crystal  space group  system  theory  surface energy [J/m²]
W3Ag2  Fmmm  (010) surface, 6.7 Å film  PBEsol  2.3